Compound	Symmetry	Case	Theory	Remark	Result
gas-phase reaction In(vinyl)Cl2 → InHCl2 + C2H2	-	-	ωB97M(2)//PBE0-D3(BJ)	not checked against measurements	ΔH‡_298K for a single step 256.4 kJ mol⁻¹
molybdenite (MoS₂)	P6₃/mmc, no. 194	substitutional C impurity at the S site, 2H polytype, at the measured lattice, charge 0, atom: Mo with 1 C at 2.02 Å and 5 S at 2.41 to 2.44 Å, 2.0 Å from the defect	PBEsol ΔSCF on r2SCAN geometries	such values missed their lab check, which had only other elements	Mo 3d core-level shift (CLS) referenced to the ideal bulk crystal -0.16 eV
glassy In₂O₃	-	O atom (neighbours In at 2.17 Å (which has 5 O), In at 2.22 Å (5 O), In at 2.28 Å (4 O), In at 2.32 Å (6 O); 3.64 Å from the defect) at an O vacancy (charge 0; the missing O was bonded to 3 In; nearest metals In at 1.5 Å, In at 1.8 Å, In at 3.0 Å, In at 3.6 Å and In at 3.7 Å), broadening of 1 eV, energy axis shifted so the ZnO peak matches experiment	r2SCAN with half a core hole	such values missed their lab check; a learned potential made the glass	X-ray absorption onset E_onset at the O K edge (0.25 Mb criterion) 531.21 eV; normalized first moment of the O K-edge XAS spectrum over 528–548 eV 537.64 eV; location of the 1st of 2 maxima in the O K-edge absorption cross-section 533.5 eV; O K-edge absorption peak energy (2nd of 2 peaks) 538.1 eV
fluorinated wurtzite ZnO(10-10), with 11.9 F per nm²	-	reaction Zn* + F* + Zn(C2H5)2(g) → Zn(C2H5)* + ZnF(C2H5)(g) at a top Zn atom (originally bonded to 4 F and 1 O), 1.34 nm² cell	ωB97M-V//r2SCAN+rVV10	not checked against measurements; the surface is metastable, as it has a lower form	reaction energy of ligand uptake 0.36 eV
wurtzite AlN	P6₃mc, no. 186	substitutional As impurity at the N site, charge +2, spin 1, about Cs symmetry, nucleus: Al with 4 N at 1.85 to 2.15 Å, 1 As at 2.49 Å and 3 Al at 2.62 Å, 2.49 Å from the atom with the most spin	r2SCAN on HSE06 geometries	the isotropic part lacks core polarization	isotropic ²⁷Al HFCC -17.8 MHz; ²⁷Al anisotropic hyperfine constant b (A∥ = a + 2b) 1.94 MHz
ZnO in the flat-layer P6_3/mmc-type hexagonal structure (planarity imposed), 33.3% of cation sites occupied by Mg	-	on a wurtzite-phase (0001) template at 0% epitaxial strain, single quasirandom Zn₃₂Mg₁₆O₄₈ supercell	DFT-LDA	not checked against measurements	lattice parameter a 3.205 angstrom; unit-cell dimension along the c axis 4.651 angstrom
gas-phase ion-pair formation e⁻ + SnCl2(SMe2) → SnCl2⁻ + Me2S⁺ + e⁻	-	-	B2GP-PLYP-D3(BJ)//ωB97X-D3(BJ)	not checked against measurements	thermodynamic threshold (T = 0 K) 7.88 eV
monoclinic (P21/c) HfO₂ where Y and Si occupy 12.5% and 6.25% of the cation sites and compensating vacancies occupy 3.12% of the O sites	-	cell and ions relaxed to zero stress, single Hf₂₆Y₄Si₂O₆₂ SQS cell	r2SCAN+rVV10	not checked against measurements	pseudocubic short-axis length 5.186 angstrom; bpc (apc ≤ bpc ≤ cpc) 5.188 angstrom; longest pseudocubic lattice parameter 5.268 angstrom
Ir(111)-(2×2)-O (θ = 1/4, fcc sites)	-	Ti atom (bonded to 4 Cl, and to O of the surface) of intact adsorbed TiCl4, areal coverage of 0.98 per square nanometer	RPBE ΔSCF on r2SCAN+rVV10 geometries	its lab check passed, but had no case like this; its calibration, in a metal, may not carry over; less sure for a transition metal in a compound	titanium 2p3/2 electron binding energy below the Fermi level after calibration against a single experimental peak 455.63 eV
W(110) (clean surface)	-	ordered monolayer of the thiol C11H24S (R-SH → RS* + ½ H2, R = undecyl), 1-molecule cell, 4.72 molecules/nm²	rev-vdW-DF2	-	number of gauche defects in the chains 0 per cell; average number of molecule–surface bonds 3 per molecule; mean bonding distance between sulfur in the molecule and tungsten in the surface 2.50 angstrom
periclase (MgO)	-	Ni at an interstitial site	DD-RSH-CAM	a lower state may be missing; a further charge may be stable; this method missed its lab check	lowest stable charge state 0.00 e
single Co adatom on one pseudomorphic layer of Nb grown on Ta(110)	-	-	transition-state theory on PBEsol with r2SCAN+rVV10's prefactor	not checked against measurements; functionals disagree on its spin; the added element's arrangement is assumed	rate constant k_hop(25 °C) per path, easiest direction 15000 s⁻¹; rate constant k_hop(100 °C) per path, easiest direction 620000 s⁻¹; rate constant k_hop(250 °C) per path, easiest direction 4.4e+07 s⁻¹; rate constant k_hop(400 °C) per path, easiest direction 4.6e+08 s⁻¹
gas-phase MoCl₄···SiH₂I₂ adduct formed prior to ligand exchange to MoCl₃I and SiH₂ClI	-	triplet spin state	ωB97X-D3(BJ)	-	ΔS(298 K, 1 bar) relative to separated reactants -157.4 J/(mol K); Hirshfeld partial charge summed over the first reactant's atoms -0.18 e; Nα − Nβ on the first reactant fragment 1.97
CoSi₂	Fm3̄m, no. 225	Ni solute, element-rich limits at μi = μi(pure element) or where a vacancy formation energy reaches zero, other compounds neglected	r²SCAN	this method missed its lab check; this route is in doubt	equilibrium Ea for Co-vacancy-assisted diffusion from the ground-state site, Co-rich 5.34 eV; Co-rich equilibrium activation enthalpy of diffusion via V_Si, with its most stable site as the zero of energy 4.22 eV; Si-rich equilibrium activation enthalpy of diffusion via V_Co, with its most stable site as the zero of energy 3.51 eV; equilibrium Ea for Si-vacancy-assisted diffusion from the ground-state site, Si-rich 6.07 eV
gas-phase dissociative ionization e⁻ + SbH2(vinyl) → SbH(vinyl)⁺ + H + 2 e⁻	-	-	ωB97M-V//ωB97X-D3(BJ)	not checked against measurements	thermodynamic threshold (T = 0 K) 10.49 eV
an O vacancy with added 2 H near the interface of amorphous Al2O3 on amorphous InGaZn4O7	-	2.2 Å into the amorphous InGaZn4O7 from interface 1	r²SCAN	one site in one model; not checked against measurements	E_bind (>0 if bound) with respect to 2 separate H_i at 6.9 Å inside a-InGaZn₄O₇, EF at the a-InGaZn₄O₇ conduction-band minimum -0.89 eV
pristine (100) surface of TiN	-	tetrakis(dimethylamido)hafnium adsorbed on a full inhibitor layer of acetic acid (bound by AcOH → C2H3O2* + ½ H2; 5.6 per nm²), A = 1.78 nm², P = 10 Pa	transition-state theory on rev-vdW-DF2//r2SCAN+rVV10	not checked against measurements; its electronic state is in doubt; with estimated vibrations	base-10 logarithm of the equilibrium fractional coverage of the intact adsorbate at 250 °C, without reactions -12.0
gas-phase reaction Cu(NH2) → Cu + NH2	-	-	a collision-limit estimate on ωB97M(2)//PBE0-D3(BJ)	not checked against measurements	log10 of the upper limit to the high-pressure-limit rate constant (s⁻¹) at 200 °C -13.4; log10 of the upper limit to the high-pressure-limit rate constant (s⁻¹) at 300 °C -8.3; log10 of the upper limit to the high-pressure-limit rate constant (s⁻¹) at 400 °C -4.7
Sr-Zr co-doped wurtzite AlN with 12.5% Sr and 12.5% Zr on the cation sites	-	cell and ions relaxed to zero stress, single Al₃₆Sr₆Zr₆N₄₈ SQS cell	r2SCAN+rVV10	-	mass density 3.912 g/cc; effective frequency of polar phonons polarized perpendicular to c 544 cm⁻¹; effective polar phonon frequency along the c axis 491 cm⁻¹
an O vacancy in amorphous InGaZnO4	-	168-atom sample no. 7	DD-PBE0 + transition-state theory with r2SCAN prefactors	a learned potential made the glass; not checked against measurements; corrected for the glass's own relaxation	trap-limited defect diffusivity at 100 °C as log10(D in cm²/s), EF at the CBM, trapping in charge state 0 -24.6; trap-limited defect diffusivity at 200 °C as log10(D in cm²/s), EF at the CBM, trapping in charge state 0 -19.4; trap-limited defect diffusivity at 300 °C as log10(D in cm²/s), EF at the CBM, trapping in charge state 0 -16.0; trap-limited defect diffusivity at 400 °C as log10(D in cm²/s), EF at the CBM, trapping in charge state 0 -13.7
unsupported w-GaN(0001) film (P6_3mc, 6 cation layers)	-	2 by 2 cell, the positive face taking up 3 F⁻ and the negative face the same number of H⁺ for every 35 Å²	r2SCAN+rVV10	not checked against measurements	surface energy γ (mean of both faces, relative to the crystal and free HF at 0 K) 0.25 J m⁻²; excess energy over bulk wurtzite (space group P63mc) and isolated HF at 0 K 46.2 meV per cation; E_ads per charge pair put on the faces of the bare film by taking up HF (negative if favourable) -4.756 eV
gas-phase dissociation SnCp(OH)⁻ (rearranged) → Sn(OH) + Cp⁻	-	-	ωB97M-V//ωB97X-D3(BJ)	not checked against measurements	dissociation energy at 0 K 1.37 eV
amorphous Si3N4 with 4.3 NH2 and 4.3 NH per nm²	-	reaction N-H* + MoO2Cl2 → N-MoO2Cl* + HCl at a full inhibitor layer of acetic acid (bound by AcOH + NH2* → C2H3O2* + NH3; 4.3 per nm²), 1.16 nm² cell	rev-vdW-DF2//r2SCAN+rVV10	not checked against measurements; its edge-sharing tetrahedra may be unusually reactive; one patch of a glass that a learned potential made; the slab has a lower form	transition-state level, with the zero of energy at the separated reactants 0.66 eV; activation barrier relative to the adsorbed state 1.45 eV; reaction energy from the separated reactants to the adsorbed products -0.06 eV; energy of the separated products relative to the separated reactants 0.22 eV
gas-phase reaction MgCl(NCO) → MgCl + NCO	-	-	a collision-limit estimate on ωB97M(2)//PBE0-D3(BJ)	not checked against measurements	log10 of the upper limit to the high-pressure-limit rate constant (s⁻¹) at 200 °C -31.4; log10 of the upper limit to the high-pressure-limit rate constant (s⁻¹) at 300 °C -22.8; log10 of the upper limit to the high-pressure-limit rate constant (s⁻¹) at 400 °C -16.7